Calculated properties

crystal; symmetry; theory; average distance from the Pb site to its 6 nearest neighbors [angstrom]
PbNb2O6; #12; HSE06; 2.545
MgPbP2O8; C2/m; r2SCAN; 2.182
PbO2; #12; r2SCAN; 2.186